Calculated properties

Calculations on orthorhombic AuCdRbS₂ (Pcca) with HISS yield a band gap calculated with HISS of 3.34 eV and a theoretical Eg^dir − Eg (HISS) of 0.40 eV. Measurements on AuCdRbS2 (orthorhombic) find a band gap of 2.81 eV.
Calculations on SnXe7I8F56 (C2/m) with HISS yield a band gap calculated with HISS of 4.23 eV.
Calculations on AgCd2AlO4 (I-42m) with HISS yield a band gap calculated with HISS of 2.19 eV and a theoretical Eg^dir − Eg (HISS) of 0.44 eV.
With HISS, we obtain for perovskite O₃SnSr (Pnma) a band gap calculated with HISS of 4.54 eV and a theoretical Eg^dir − Eg (HISS) of 0.04 eV. As measured, it has a band gap of 4.16 eV.